DFT results

Within LAK on r²SCAN geometries, heavily doped BAs (F-43m) with 1.56% substitution of B by Be ([Be] = 5.7×10²⁰ cm⁻³) (neutral dopants in a periodic supercell, undoped r2SCAN lattice parameters, without SOC) (remark: not checked against measurements) is found to have a Fermi level below the valence band edge (undoped host with as many holes in jellium) of 0.249 eV. Within LAK on r²SCAN geometries, P-4m2 GaAlAs<sub>2</sub> with 3.4×10²⁰ C atoms/cm³ occupying 1.56% of the As positions (long-range-ordered alloy, regularly spaced neutral dopants, constrained to the pristine r2SCAN cell, no SO coupling) (remark: not checked against measurements) is found to have a Fermi level below the valence band edge (undoped host with as many holes in jellium) of 0.120 eV.